crystal	space group	system	method	result	experiment
HfNbN2	P-6m2	-	DFT (PBEsol)	length of lattice vector a 3.023 Å; c lattice constant 5.485 Å; mass per unit volume 11.46 g/cm^3; mean distance to the closest neighbouring atom 2.209 Å; average distance between Hf and its 6 nearest neighbours 2.242 Å	-
SnSi5	Cm	-	DFT (PBEsol)	length of lattice vector a 6.879 Å; unit-cell parameter b 11.89 Å; c lattice constant 3.960 Å	-
Na4HgP2	R-3m	Si substituting for P, 1 in 8	DFT (r2SCAN)	length of lattice vector a 4.992 Å; c lattice constant 25.73 Å; ⟨dNN⟩ at the dopant site 2.419 Å; volume change per atom 1.320 %	-
wurtzite ZnTe	P63mc	-	DFT (PBE)	length of lattice vector a 4.357 Å; c lattice constant 7.171 Å	a = 4.31, c = 7.09 Å (wurtzite, 298 K)
B20 nickel monosilicide	P213, no. 198	-	DFT (r2SCAN)	length of lattice vector a 4.466 Å	-
ordered HfAsBr0.5I0.5	Pmm2, no. 25	-	PBE+D3(BJ)	length of lattice vector a 3.811 Å; unit-cell parameter b 5.282 Å; c lattice constant 8.036 Å; mass per unit volume 7.326 g/cm^3; mean distance to the closest neighbouring atom 2.705 Å; mean layer spacing 8.036 Å	-
B11 TiAu	-	Nb_Ti, on 1 of 16 sublattice sites	DFT (PBE)	length of lattice vector a 3.351 Å; c lattice constant 6.115 Å; average distance from the dopant site to its 14 nearest neighbors 3.014 Å; volume change per atom 0.266 %	-
pyrite-type ruthenium diselenide	-	Ta_Ru, on 1 of 8 sublattice sites	DFT (r2SCAN)	length of lattice vector a 6.026 Å; average distance from the dopant site to its 6 nearest neighbors 2.591 Å; volume change per atom 2.818 %	-
tantalum disulfide (TaS2)	-	freestanding sheet	DFT (PBEsol)	length of lattice vector a 3.329 Å; geometric thickness (center to center of the outermost atoms) 3.070 Å	-
GST124 (GeSb2Te4)	R3m, no. 160	Al_Ge, on 1 of 4 sublattice sites	rev-vdW-DF2	length of lattice vector a 4.268 Å; c lattice constant 41.21 Å; average distance from the dopant site to its 3 nearest neighbors 2.785 Å; volume change per atom -0.682 %	-
AuZn	P63/mmc, no. 194	-	DFT (PBEsol)	length of lattice vector a 3.930 Å; c lattice constant 5.380 Å; mass per unit volume 12.11 g/cm^3; mean distance to the closest neighbouring atom 2.637 Å; closest atom–atom distance 2.637 Å	-
Zr3O	R-3c, no. 167	N_O, on 1 of 8 sublattice sites	DFT (PBE)	length of lattice vector a 5.659 Å; c lattice constant 15.65 Å; average distance from the dopant site to its 6 nearest neighbors 2.250 Å; volume change per atom 0.116 %	-